SiH2(NHtBu)2 adsorbed on bare TiN(111), ending in Ti, molecular adsorption, coverage 0.68 nm⁻² / r2SCAN+rVV10 (remark: the slab's magnetism is unchecked; the slab's magnetism is probably much exaggerated; at best metastable, as a reacted form is lower in r2SCAN+rVV10) / d_min(Si_ads-Ti_surf) 2.55 Å / d_min(N_ads-Ti_surf) 2.25 Å / d_min(H_ads-Ti_surf) 1.83 Å / largest change in silicon-hydrogen bond length on adsorption 0.212 Å / largest change in silicon-nitrogen bond length on adsorption 0.133 Å / largest change in carbon-nitrogen bond length on adsorption 0.039 Å